First-principles data

| compound | space group | functional | remark | excess of the least direct gap over the band gap by DD-r2SCANH [eV] |
|---|---|---|---|---|
| Ti3Sn2O10 | Cmm2 | DD-r2SCANH with spin-orbit coupling | - | 0.00 |
| rhombohedral erbium oxyfluoride | R-3m, No. 166 | DD-r2SCANH | 4f levels left out | 0.00 |
| monoclinic ScIn3S6 (scandium indium sulfide) | Pm, No. 6 | DD-r2SCANH with spin-orbit coupling | - | 0.04 |
| In2(CN2)3 | R-3c | DD-r2SCANH with spin-orbit coupling | - | 0.00 |
| cubic Ca6PbO8 (calcium lead oxide) | Fm-3m, No. 225 | DD-r2SCANH with spin-orbit coupling | - | 0.10 |
| cubic magnesium orthogermanate | Fd-3m, No. 227 | DD-r2SCANH with spin-orbit coupling | - | 0.00 |
| trigonal PbTiTeO6 | P312, No. 149 | DD-r2SCANH with spin-orbit coupling | - | 0.00 |
| trigonal ZnHfN2 (zinc hafnium nitride) | P3m1, No. 156 | DD-r2SCANH with spin-orbit coupling | - | 0.42 |